Simulation summary

r2SCAN+rVV10 gives Ta_4/β-Si<sub>3</sub>N<sub>4</sub>(10-10), NH<sub>2</sub> density 4.5 nm⁻², NH density 4.5 nm⁻² (most stable configuration found, no reaction with the surface) (remark: this method missed its lab check; may include a change of the surface itself; rests on an intact structure that is metastable against reacting with the surface) a binding energy per atom relative to isolated adatoms (positive = bound) of 2.98 eV, an energy to remove one atom from the cluster as an isolated adatom of 4.25 eV, an E<sub>form</sub> per atom (vs. bulk metal) of 3.41 eV, a per-atom atomization energy of the supported cluster, to free atoms and the bare surface of 4.89 eV and an energy to split into supported clusters of 2 and 2 atoms of 5.72 eV.

ωB97M-V/C-PCM//B3LYP-D4 predicts that the reaction of H<sub>3</sub>O⁺(aq) with the ScN model cluster ScF<sub>2</sub>(H<sub>2</sub>O)-NHSc(OH)<sub>2</sub>(H<sub>2</sub>O) that hydrolyzes the Sc–N bond (hydrolytic pathway, 1 M etchant, 3 added explicit waters) (remark: this method missed its lab check; the metal has fewer neighbors than in many solids, so may react far more easily than its film; the metal may hold too few waters; ωB97M-V's barriers on metals are below measured ones; forms with a further bridge, which can be much lower, were left out) has a maximum Gibbs energy rise from the reactants or any minimum to a later transition state at 25 °C of 62.9 kJ/mol and a lg(k/s⁻¹) per bond from Eyring theory at 25 °C and c(etchant) = 1 mol/L of 1.8.

r2SCAN+rVV10 + harmonic transition-state theory on rescaled r2SCAN geometries and vibrations predicts that I migration by the interstitial mechanism in RhAl (space group Pm-3m) (under 1 bar each of HI and H2, as if the solution stayed dilute and no compound formed) (remark: not checked against measurements; the small cell strains the interstitial, raising its energy; the small cell strains the saddle, raising its energy) has a common logarithm of the permeability coefficient in atoms per metre per second at 100 °C of -163.3, a common logarithm of the permeability coefficient in atoms per metre per second at 400 °C of -83.1 and a common logarithm of the permeability coefficient in atoms per metre per second at 800 °C of -45.8.

r2SCAN + Landauer transport predicts that the B-decorated Σ9 (221)[1-10] symmetric tilt grain boundary in bcc W (occupying W lattice sites, 1.11 solutes per nm²) (remark: this method missed its lab check on pure metals' clean boundaries; may not be converged) has an increase in resistance-area product over the clean boundary of 0.17 fΩ m², a Sharvin-corrected specific resistance of 2.01 fΩ m², an electron reflection coefficient R (mean) of 62.6 % and a Landauer conductance per unit cross-sectional area of 0.3112 ×10¹⁵ S/m².

r2SCAN+rVV10 predicts that a surface Ir atom (bonded to 9 Ir, and to Co of the adsorbate; level with the adsorbate-free surface's top heavy atom) beside reacted Co(CO)3(NO) (split into C2CoNO3 (on Ir) and CO (on Ir)) on bare Ir(111) (coverage 0.98 per nm²) (remark: other products may be lower) has a lower end of the Ir–Ir bond-length range of 2.66 Å, a longest Ir-Ir bond distance of 2.79 Å and an Ir(surface)-Co(adsorbate) bond distance of 2.46 Å.

r2SCAN+rVV10 gives monoclinic (P21/c) Hf0.25Zr0.75O2 with Ga on 12.5% of the cation sites and compensating vacancies on 3.12% of the O sites (stress-free, one quasi-random Zr21Hf7Ga4O62 cell) (remark: not checked against measurements; the polar phase is strongly distorted) a ΔE relative to the polar Pca2_1 phase of -32.5 meV per formula unit.

LDA on r2SCAN+rVV10 geometries predicts that a free-standing Hf<sub>0.5</sub>Zr<sub>0.5</sub>O<sub>2</sub> slab (parent phase: monoclinic P21/c, orientation: (011), cation layers: 8) (3 HF adsorbed on each side of the slab per 38 Å² cell, alternating Hf and Zr cation planes) (remark: not checked against measurements) has a surface energy γ (mean of both faces, relative to the crystal and free HF at 0 K) of -1.05 J/m², a total energy referenced to the bulk monoclinic (P21/c) crystal and isolated HF molecules at T = 0 K of -307.7 meV per cation and a ΔE per adsorbed HF with respect to the clean film (negative when adsorption is favored) of -2.195 eV.

r2SCAN predicts that an O atom (bonded to 3 In and 1 Ga; 3.90 Å from the defect) at an O vacancy holding one H (charge +1; as H on metal; the missing O was bonded to 1 In, 1 Ga and 1 Zn; nearest metals Ga at 1.8 Å, In at 2.1 Å, Zn at 2.3 Å, Ga at 3.1 Å and In at 3.7 Å) in non-crystalline In–Ga–Zn oxide with [In]:[Ga]:[Zn] = 3:2:1 (remark: not checked against measurements; a learned potential made the glass; without the cell's charged background, about 0.2 eV higher per unit of positive charge; with the core hole its sign may differ) has an O 1s BE shift (initial state only) vs. mean O BE of the defect-free film of 0.27 eV and an initial-state oxygen 1s core-electron binding energy minus that of the same atom without the defect of 0.03 eV.

r2SCAN predicts that a Ge vacancy near the interface of SiO2 on Ge(001) (4.9 Å into the Ge from interface 1, at a site bonded to 4 Ge, Fermi level at the VBM of Ge, against Ge) (remark: one site in one model; a nearby site is lower; a lower state of another sort isn't counted; not checked against measurements) has a ΔE<sub>f</sub>, charge state -4 of 4.20 eV.

HSE06 + one-dimensional multiphonon theory gives a Cu dopant on a La site in hexagonal La<sub>2</sub>O<sub>3</sub> (total magnetic moment 1 μB for q = -1 and 0 μB for q = -2) (remark: it has rearranged away from the named sites; one vibration describes it poorly; such values missed their lab check badly, and real capture can be far faster) an electron trapping cross-section at 300 K, direct multiphonon mechanism, trap charge -1 before capture of 1.7e-18 cm², an electron trapping cross-section at 150 K, direct multiphonon mechanism, trap charge -1 before capture of 3.3e-19 cm², an electron trapping cross-section at 450 K, direct multiphonon mechanism, trap charge -1 before capture of 4.2e-18 cm², a direct multiphonon electron capture coefficient at 300 K for the defect in charge state -1 of 1.9e-11 cm³/s and a thermal activation energy of σ<sub>n</sub> near 300 K, electron capture at q = -1 of 0.06 eV.

HSE06 predicts that a Cl dopant on a C site complexed with the H interstitial in 4H-SiC (space group P6<sub>3</sub>mc, no. 186) (C(k) site, total magnetization 0 μ_B (q = +2) and 1 μ_B (q = +1)) has a double donor level (+2/+1) above E<sub>v</sub> of 2.27 eV and a double donor level (+2/+1) below E<sub>c</sub> of 0.87 eV.

LAK on r2SCAN geometries gives a Zn atom (with a share of the trapped electrons; neighbours O at 2.03, 2.10 and 2.16 Å; nearest metal Ga at 2.45 Å; 1.16 Å from the defect) at an O vacancy (charge 0; the missing O was bonded to 1 Ga and 3 Zn; nearest metals Zn at 1.2 Å, Ga at 1.4 Å, Zn at 3.0 Å, Zn at 3.2 Å and Ga at 3.2 Å) in non-crystalline In–Ga–Zn oxide with [In]:[Ga]:[Zn] = 1:3:2 (remark: such values missed their lab check; a learned potential made the glass; includes a lasting rearrangement of the glass) an electric quadrupole interaction constant C_Q(⁶⁷Zn) of -24.2 MHz and an asymmetry parameter of the nuclear quadrupole interaction of 0.65.